[HSE06] Ga3NiCo2 (No. 123), -1.5% biaxial strain parallel to (001): theoretical band gap = 0.0 eV
[rVV10] C6H12 (P21/c), at 1 GPa: electron effective mass = 1.63 m_0
[r2SCAN] CrTi4N4 (No. 87): formation energy from the elements = -1.6 eV atom⁻¹
[PBEsol] In8Rh4Ir2SrBa (No. 10): formation energy from the elements = -0.3 eV atom⁻¹
[PBEsol] thortveitite-type V2Zn2O7: electron effective mass = 1.33 m_0
[PBEsol] Co3AuN (P-4m2) (remark: not the ground state): net spin moment = 0.0 μB per atom
[WC] HgV (No. 11): ⟨vF⟩ = 2.780 10⁵ m/s
[PBEsol] TiHfYKO6 (No. 216): formation energy from the elements = -3.0 eV atom⁻¹
[r2SCAN] Ta2ScYO8 (No. 82): formation energy from the elements = -3.5 eV atom⁻¹
[LDA] Ni7Co (No. 187): atomic orbital magnetic moment (most magnetic element) = 0.082 μB, Poisson's ratio (Voigt–Reuss–Hill average) = 0.330, polycrystalline P-wave velocity = 6.306 km s⁻¹, polycrystalline transverse sound velocity = 3.177 km s⁻¹, Debye temperature derived from elastic moduli = 491.2 K
[MACE-MPA-0 (machine-learned potential)] MnCo5Tl6 (Cmmm), +2% biaxial strain in the (001) plane: E_strain = 2.999 meV atom⁻¹, average in-plane stress (σxx + σyy)/2 (tensile > 0) = 1.416 GPa
[HSE06] VLuPO (No. 51), +1% biaxial strain parallel to (100): largest single-site spin moment (m_max) = 2.172 μB, E_strain = 2.674 meV atom⁻¹, average in-plane stress (σxx + σyy)/2 (tensile > 0) = 2.450 GPa